Computed values

When monoclinic AsTeSe (space group C2/m) is calculated with r2SCAN+rVV10, the electron effective mass perpendicular to the bc plane is 0.24 m_e, the m$_e$* along b is 0.45 m_e and the m$_e$* along c is 0.97 m_e.

When CsRb3Br4 (space group Cmmm) is calculated with r2SCAN+rVV10, the formation enthalpy is -1.99 eV atom⁻¹.

When tetragonal Pt$_2$Zr$_3$ (space group P4/mbm) is calculated with r2SCAN meta-GGA, the Im ε$_{inter}$ at ħω = 0.5 eV is 86, the Im ε$_{inter}$ at ħω = 0.75 eV is 61, the Im ε$_{inter}$ at ħω = 1 eV is 51, the Im ε$_{inter}$ at ħω = 1.25 eV is 42, the Im ε$_{inter}$ at ħω = 1.5 eV is 34 and the Im ε$_{inter}$ at ħω = 2 eV is 22.

When Mg2Ru2Si (space group P4/mbm) is calculated with r2SCAN meta-GGA, the density is 5.78 g/cc.

When YFe4In (space group F-43m) is calculated with r2SCAN meta-GGA, the Im ε$_{inter}$ at ħω = 3 eV is 13 and the Im ε$_{inter}$ at ħω = 5 eV is 9.3.

We ran r2SCAN meta-GGA on BaSrMgZn (space group F-43m) and found that its Fermi-level DOS projected onto Ba 5d orbitals (per eV per Ba atom) is 1.23, its Fermi-level DOS projected onto Sr 4d orbitals (per eV per Sr atom) is 0.83 and its Fermi-level DOS projected onto Zn 3d orbitals (per eV per Zn atom) is 0.005.

When γ1-Cr5Al8 (space group I-43m) is calculated with r2SCAN meta-GGA, the ⟨V$_{Bader}$⟩(Cr) is 15.2 Å^3 and the ⟨V$_{Bader}$⟩(Al) is 14.3 Å^3.

When tetragonal Ir$_5$Co$_4$ (space group I4/mmm) is calculated with r2SCAN meta-GGA, the shear modulus is 137 GPa, the Young modulus is 351 GPa, the Poisson's coefficient ν is 0.28, the density is 17 g/cc, the bulk modulus (K) is 262 GPa and the universal anisotropy index (5G_V/G$_R$ + K$_V$/K$_R$ − 6) is 0.40.

We ran r2SCAN meta-GGA on cubic SnCuIrMg (space group F$\bar{4}$3m) and found that its mean Bader effective charge Q$_B$ of Mg is 1.62 e, its mean Bader effective charge Q$_B$ of Ir is -1.86 e, its mean Bader effective charge Q$_B$ of Cu is -0.18 e and its mean Bader effective charge Q$_B$ of Sn is 0.43 e.

We ran r2SCAN meta-GGA on tetragonal Al$_3$Ga$_4$ZnSr$_2$ (space group P$\bar{4}$m2) and found that its formation enthalpy is -0.41 eV atom⁻¹.

We ran r2SCAN meta-GGA on orthorhombic SnPt$_2$Ge (space group Pmmn) and found that its formation enthalpy is -0.52 eV atom⁻¹.

When cubic NiSr$_2$AsO$_6$ (space group Fm$\bar{3}$m) is calculated with HSE06 hybrid DFT, the calculated bandgap is 0.22 eV.